Computed values

HSE06//r2SCAN+rVV10 run on GaN(10-10) with one NH2 on each top Ga and one H on each top N, after adsorption of 2.0 HCl per nm², cell area 0.99 nm² finished: energy of the highest occupied electronic state in the slab's upper half, with the vacuum level at zero = -6.75 eV, E_LUMO − E_vac for the upper half of the slab = -3.15 eV
DD-PBE0 on HSE06 geometries run on wurtzite AlN (P63mc), Hf on Al's site next to Y on Al's site, charge -1, spin 1, about Cs symmetry, nucleus: Al with 4 N at 1.86 to 1.93 Å, 3.05 Å from the atom with the most spin (remark: the isotropic part lacks core polarization) finished: ²⁷Al isotropic hyperfine coupling constant = 17.1 MHz, b(²⁷Al) = (A∥ − A_iso)/2 = 0.66 MHz
optB88-vdW//rev-vdW-DF2 run on the reaction Ru(Me-amd)2* → Ru(CH3NC(CH3)NCH2)(Me-amd)* + H* on Ru(10-15), Me-amd: N,N'-dimethylacetamidinate (remark: the same calculation in rev-vdW-DF2 missed its lab check; the barrier may be far too high, as the path may not begin at the reactant's lowest pose) finished: intrinsic activation energy of the surface step, from the adsorbed reactant = 0.91 eV
r2SCAN+rVV10 run on a C dangling bond (backed by three Si, a C adatom on the hollow site) near the interface of SiO2 on the polar faces of 4H-SiC (model 3), 0.5 Å into the amorphous SiO2 from interface 1, the Si face, (0001), of 4H-SiC against SiO2, total charge 0, reaction: C• + H2 → C-H + H (remark: one path at one site in one model; the reactants have a lower arrangement; the same calculation in HSE06 missed its lab check) finished: initial-state energy on the reaction path, measured from the bare neutral dangling bond and isolated H2 = 0.26 eV
r2SCAN+rVV10//rev-vdW-DF2 run on reaction Ti(N(CH3)2)2Cl2* → Ti(CH3NCH2)(N(CH3)2)Cl2* + H* on Si-terminated C54-TiSi2(111) precovered with 8.8 Cl per nm², A = 1.36 nm² (remark: the same calculation in rev-vdW-DF2 missed its lab check on clean surfaces' barriers; the barrier may be too high, as the path starts above the reactants' lowest state; the surface itself rearranges; counts from the reactant's rearranged layer; the top may be too high, as its layer is in a higher form than the reactant's; the search may have missed a lower arrangement of the layer; may include a further rebuilding of the surface) finished: transition-state energy relative to the gas-phase reactant = 1.14 eV
r2SCAN meta-GGA run on 4H-carborundum, C_i–O_i complex, 4H polytype, charge -1, Cs symmetry, further mode above the host's phonon bands: the highest of 2, largest on a C with 4 Si as neighbours finished: ω_harm = 1006 cm-1
LDA on r2SCAN+rVV10 geometries run on short-circuited TiC(111)/Pca2_1-ZrO2(001)/TiC(111) heterostructure with each electrode terminated by its Ti plane, abrupt monodomain MFM stack, ferroelectric of 8 cation layers, rs-TiC strained to its lattice, P with respect to cubic fluorite (remark: the same calculation in HSE06 missed its lab check; the film became distorted at an interface) finished: conduction-band offset from the electrode Fermi level (P away from the interface) = 0.44 eV, electron injection barrier at the electrode to which the polarization points = 0.33 eV, Φp (P pointing away from the interface) = 3.35 eV, hole barrier height for polarization directed toward the interface = 3.46 eV
PBEsol on HSE06 geometries run on A-type lanthanum(III) oxide, Mn_La, charge 0, spin 2, about C1 symmetry, nucleus: Mn with 4 O at 1.89 to 1.93 Å, part of the defect and with the most spin finished: spin density integrated over the atom's Voronoi cell = 3.609 electrons
r2SCAN meta-GGA run on amorphous In-Ga-Zn oxide (In:Ga:Zn = 10:1:1), In atom (neighbours O at 2.10, 2.11, 2.13, 2.14 and 2.26 Å; nearest metal In at 3.15 Å; 4.48 Å from the defect) at an O vacancy (charge +1; the missing O was bonded to 2 In and 1 Ga; nearest metals In at 1.8 Å, In at 2.2 Å, Ga at 2.8 Å, In at 3.2 Å and In at 3.5 Å) (remark: a learned potential made the glass; it may ionize in a larger cell; this form is never the stable one in HSE06) finished: s-channel spin population in the atom's projector augmented-wave sphere = 0.003 electrons, p-projected spin density integrated over the atomic PAW sphere = 0.002 electrons, atomic d spin population ρd within the PAW radius = 0.001 electrons
r2SCAN meta-GGA run on O vacancy with 2 of its neighboring O swapped for 2 N, near the a-Al2O3/a-InGaZnO4 interface, z = 5.1 Å into amorphous Al2O3, with z = 0 at interface 1 (remark: one site in one model; the glass itself may hold the carrier; the defect moves or rebonds away from this site; an unsure charge correction; the same calculation in HSE06 missed its lab check) finished: defect level (+6/+5) above EV of a-InGaZnO4 = 0.26 eV
r2SCAN+rVV10//rev-vdW-DF2 run on elementary step NH3(ads) + Br(ads) → NH2(ads) + HBr(ads) on D023-ZrAl3(110) (Al termination) (remark: not checked against measurements) finished: reaction energy with each species adsorbed separately = 1.13 eV
DFT (PBEsol) run on OH-terminated α-cristobalite SiO2(101) with 4.9 single Si-OH groups per nm², band of the rock of CH3 bonded to Si (mixed with the antisymmetric Si-C stretch of CH3 bonded to Si; the 2nd highest in wavenumber of 3 such; 2 modes per cell) at the reacting site before the step O-SiMe3* + MgCp2 → O-Mg(C5H5)* + Si(C5H5)Me3 (earlier: SiMe3(NMe2) binds at O-H and loses NMe2 as HNMe2), simulation cell of 1.6 nm² (remark: not checked against measurements) finished: IR band intensity per simulation cell (electric field along the surface normal) = 0.0 km/mol
HSE06 ΔSCF on r2SCAN+rVV10 geometries run on hydroxylated monoclinic ZrO2(-111), with 4.5 bridging OH per nm², C atom (bonded to 3 C and Pt) of intact adsorbed Pt(MeCp)Me3, coverage 0.75 per nm² (remark: not checked against measurements) finished: core-level C 1s binding-energy shift (relative to C bonded to 3 C and Pt in gaseous Pt(MeCp)Me3) = -0.77 eV
PW6B95-D3(BJ)//ωB97X-D3(BJ) run on vapor-phase exchange reaction [Co(acac)2] + SiH2Cl2 → [Co(acac)Cl] + SiH2ClOC(CH3)(CHC(CH3)(O)), acac: acetylacetonate (remark: not checked against measurements; the saddle lies below the separated products) finished: ΔH‡(298 K) from separated reactants on the quartet surface = 17.6 kJ mol⁻¹
r2SCAN ΔSCF run on Si (elemental silicon), Au_Si–Se_Si complex, charge -1, atom: Au with 3 Si at 2.34 Å and 1 Se at 2.73 Å, part of the defect (remark: such values missed their lab check, which had only other elements; the reference defect: the ground state's spin is unsure; one k-point can split like atoms by about 0.3 eV; the frozen core may make Au's shifts too large) finished: initial-state contribution to the Au 4f core-level shift relative to substitutional Au on the Si site in charge state -1 = -1.08 eV
r2SCAN+rVV10 run on hydroxylated β-Ga2O3(010), with 5.8 terminal OH and 5.8 bridging OH per nm², reaction O-In(acac)2* + H2O → O-In(OH)(acac)* + Hacac (co-reactant's ligand exchange; following O-H* + In(acac)3 → O-In(acac)2* + Hacac; the grafted In is bonded to one O and two OH of the surface), 1.37 nm² cell (remark: this method missed its lab check on barriers; a higher saddle may lie on the way; a lower path may exist; the barrier may be largely the molecule's release from another site; the reference surface relaxed to a lower form) finished: activation energy from the adsorbed state = 1.67 eV, saddle-point energy relative to the separated reactants = 0.64 eV, reverse barrier relative to an intermediate state = 0.50 eV
HISS run on CaF2 (calcium difluoride) (Fm-3m), O_F, net magnetization 1 μB (q = 0), 0 μB (q = -1) (remark: from an extrapolated curve; such barriers missed their lab check, and real ones can be far lower) finished: classical barrier for hole capture at charge state -1 (configuration-coordinate diagram) = 1.44 eV
r2SCAN meta-GGA run on amorphous indium gallium oxide with an atomic In:Ga ratio of 1:2, O atom (bonded to 1 In and 3 Ga; to 1 In and 2 Ga without the defect; 3.33 Å from the defect) at an O vacancy (charge +2; the missing O was bonded to 3 Ga; nearest metals Ga at 1.9 Å, Ga at 2.2 Å, Ga at 2.6 Å, In at 2.8 Å and Ga at 3.1 Å) (remark: such values missed their lab check; a learned potential made the glass; includes a lasting rearrangement of the glass; the sign means little, as η is near 1) finished: ¹⁷O C_Q = -1.71 MHz, asymmetry ηQ of the quadrupole coupling tensor = 0.90
optB88-vdW//rev-vdW-DF2 run on decomposition of SiH2I2* to SiHI2* + H* over Co/Si-terminated CoSi(100) in the presence of coadsorbed CH2CHCH2 (3.4 nm⁻²), A = 1.17 nm² (remark: the same calculation in rev-vdW-DF2 missed its lab check on clean surfaces' barriers; the layer rearranges into a higher form than its reference, and a lower one may exist; the clean surface's value is doubtful) finished: transition-state destabilisation relative to the clean surface, both energies referenced to the gas (positive = less stable) = 0.42 eV
r2SCAN meta-GGA run on NbN (niobium(III) nitride) (Fm-3m), isotropic in-plane tensile strain, (110) orientation, out-of-plane lattice spacing optimized (remark: in r2SCAN the structure is unstable, or nearly so, even before it's strained) finished: d(Nb–N) of the most stretched bond at biaxial strain ε = 7.5% = 2.371 Å, d(Nb–N) of the most stretched bond at biaxial strain ε = 8% = 2.382 Å, d(Nb–N) of the most stretched bond at biaxial strain ε = 10% = 2.426 Å, d(Nb–N) of the most stretched bond at biaxial strain ε = 12% = 2.470 Å, d(Nb–N) of the most stretched bond at biaxial strain ε = 14% = 2.514 Å, d(Nb–N) of the most stretched bond at biaxial strain ε = 16% = 2.558 Å
r2SCAN meta-GGA run on amorphous In-Ga oxide (In:Ga = 2:1), O atom (bonded to 2 In and 1 Ga; 3.37 Å from the defect) at an O vacancy (charge +2; the missing O was bonded to 2 In and 2 Ga; nearest metals In at 1.8 Å, Ga at 2.1 Å, In at 2.2 Å, Ga at 2.6 Å and Ga at 3.4 Å) (remark: such values missed their lab check; a learned potential made the glass; includes a lasting rearrangement of the glass) finished: ¹⁷O C_Q = -3.48 MHz, asymmetry ηQ of the quadrupole coupling tensor = 0.64
r2SCAN+rVV10 run on SnS2 (stannic sulfide) (P-3m1), 1T phase, [10-10] uniaxial tensile loading, remaining stresses relaxed to zero (remark: past the first instability in r2SCAN+rVV10) finished: Cauchy stress at 15% tensile strain = 10.6 GPa, Cauchy stress at 17.5% tensile strain = 10.7 GPa, Cauchy stress at 18.8% tensile strain = 10.6 GPa, Cauchy stress at 20% tensile strain = 10.3 GPa
HSE06 on r2SCAN geometries run on amorphous mixed oxide of indium, gallium and zinc in the atomic proportions 1:4:1, O atom (of a hydroxyl; neighbours Ga at 1.91 Å (which has 5 O), Ga at 1.95 Å (5 O); H at 0.980 Å; 0.98 Å from the defect) at interstitial H (charge -1; as a hydroxyl; nearest metals Ga at 2.4 Å, Ga at 2.6 Å, Zn at 2.7 Å, Ga at 2.8 Å and In at 3.0 Å) (remark: such values missed their lab check; a learned potential made the glass; it may ionize in a larger cell; metals trap two of the electrons, and in HSE06 such forms are almost never as stable as charge +1) finished: ¹⁷O C_Q = 7.54 MHz, asymmetry ηQ of the quadrupole coupling tensor = 0.56
RPBE on r2SCAN geometries run on Bi on Ta's site in amorphous Ta4N, mean over sites (remark: not checked against measurements; a learned potential made the glass; some hops differ from the host atom's; only 2 sites gave a value; sites were chosen for an easy hop of the host's atom) finished: E_bind to an adjacent Ta vacancy (> 0 for attraction) = 0.64 eV
LC-ωPBE-D3(BJ)/SMD//B3LYP-D4 run on the aqueous cleavage of the In-As bond of In(OH)2(H2O)-AsH2 (a cluster model of InAs) by acid hydrolysis with H3O⁺, 6 further explicit waters, etchant at 1 mol/L, hydrolysis (remark: this method missed its lab check; includes the metal's uptake of water; the metal may hold too few waters) finished: reactant-complex free energy at 25 °C, referenced to the free reactants = -45.0 kJ mol⁻¹, TS1 free energy relative to the separate reactants at 25 °C (3 H transfers) = 29.2 kJ mol⁻¹, free energy of the intermediate with respect to the isolated reactants at 25 °C (bond unbroken, no new group on the metal center except water) = -24.6 kJ mol⁻¹, relative Gibbs energy of the post-reaction complex (25 °C, separated reactants as zero) = -17.7 kJ mol⁻¹
HSE06 on r2SCAN geometries run on amorphous gallium zinc oxide with an atomic Ga:Zn ratio of 5:1, Zn atom (neighbours O at 1.92, 1.97, 2.03, 2.10 and 2.37 Å; nearest metal Zn at 3.00 Å; 4.25 Å from the defect) at an O vacancy with two H 3.8 and 4.0 Å away (charge +1; as unbonded H and H on metal; the missing O was bonded to 3 Ga; the metals nearest to the vacant site are Ga at 1.7 Å, Ga at 2.1 Å, Ga at 2.5 Å, Ga at 3.0 Å and Ga at 3.4 Å) (remark: a learned potential made the glass; this form is never the stable one in HSE06) finished: s-channel spin population in the atom's projector augmented-wave sphere = 0.001 electrons, p-projected spin density integrated over the atomic PAW sphere = 0.001 electrons, atomic d spin population ρd within the PAW radius = 0.001 electrons
r2SCAN molecular dynamics run on initially adsorbate-free Cu(110) slab with N added at an areal density of 5.6 nm⁻², recoil ejection of N from the surface, 5.747 eV N recoil perpendicular to and away from the surface, outermost site, 4 N–Cu surface bonds, cell area 0.72 nm², 0 K, one run finished: change in potential energy ΔU at t = 104.04 fs = 5.42 eV
HSE06 hybrid DFT run on MgO (magnesium monoxide), Ga_Mg–H_i complex, charge +1, spin 1/2, about C4v symmetry, nucleus: O with 5 Mg at 2.11 to 2.20 Å and 1 Ga at 2.12 Å, 2.56 Å from the atom with the most spin, mean of 4 alike (remark: this charge is never the stable one) finished: smallest-magnitude principal value of the ¹⁷O hyperfine tensor = -66.2 MHz, intermediate-magnitude principal value of the ¹⁷O hyperfine tensor = -66.3 MHz, ¹⁷O principal hyperfine coupling constant (largest in magnitude) = -103 MHz, core-polarization contribution to the ¹⁷O isotropic hyperfine coupling constant = 8.96 MHz
PBEsol ΔSCF on r2SCAN+rVV10 geometries run on bare (111)-oriented palladium surface, Si atom (in SiH; bonded to H, and to 3 Pd of the surface) of reacted SiH2I2 (split into SiH (on Pd), H (on Pd) and 2 × I (on Pd)), at a coverage of 0.95/nm² (remark: not checked against measurements; other products may be lower) finished: work-function-corrected Si 2p3/2 BE shift (adsorbate-free surface Φ added) relative to Si coordinated by 2 H and 2 I in gas-phase SiH2I2 = -2.99 eV
B3LYP-D4/C-PCM run on first transition state in the aqueous cleavage of the Si-O bond of Si(OH)2-O in the ring Si(OH)2O(SiH2O)2 (a cluster model of strained SiO2) by H2PO4⁻, 3 further explicit waters, etchant at 1 mol/L, associative path; at this point: Si-O forms finished: Si(central)–O(leaving) bond length = 1.648 Å, magnitude of the imaginary vibrational frequency = 109 cm-1, Si-O distance (forming bond) = 2.299 Å, angle of the bond being formed to the leaving-group bond = 79 deg
r2SCAN meta-GGA run on amorphous In-Zn oxide (In:Zn = 5:1), O atom (bonded to 1 In and 3 Zn; 3.93 Å from the defect) at an O vacancy (charge +2; the missing O was bonded to 4 In; nearest metals In at 2.0 Å, In at 2.5 Å, In at 2.9 Å, In at 3.0 Å and Zn at 3.2 Å) (remark: not checked against measurements; a learned potential made the glass; includes a lasting rearrangement of the glass; without the cell's charged background, about 0.2 eV higher per unit of positive charge; with the core hole its sign may differ) finished: O 1s binding energy shift in the initial-state approximation, relative to the O mean in the pristine film = -0.21 eV, change in the atom's initial-state O 1s binding energy on introducing the defect = -0.30 eV
harmonic transition-state theory on rev-vdW-DF2 run on the reaction CC(CF3)O* → CF3CO* + C* on Rh(100) (remark: this method missed its lab check on barriers) finished: log10(kf/s⁻¹) at 200 °C = 5.5, log10(kf/s⁻¹) at 300 °C = 6.8, log10(kf/s⁻¹) at 400 °C = 7.7, lg(k_rev/s⁻¹) at 300 °C, site-normalised, unit coverages = -3.6